formula; case; functional; r(Sc–H) for the bond formed in the first product [angstrom]; first-product Mayer bond order for the newly created Sc–H bond; q_Sc (Hirshfeld, product 1) [e]; new B–N bond length in the second product [angstrom]; Mayer bond order of the new B-N bond in the second product; Hirshfeld charge on B in the second product [e]
gas-phase ligand exchange Sc(Me-amd)3 + BH3 → ScH(Me-amd)2 + BH2N(C(CH3)(NCH3))(CH3); Me-amd: N,N'-dimethylacetamidinate; ωB97X-D3(BJ); 1.84; 0.91; 0.51; 1.60; 1.62; 0.03